First-principles data

* Zr5P2S4 (space group R-3m), Se substituting for P, 1 in 6: r2SCAN+D3(BJ) a 3.634 Å, unit cell dimension c 55.92 Å, average distance from the dopant site to its 6 nearest neighbors 2.724 Å, volume change per atom 1.002 %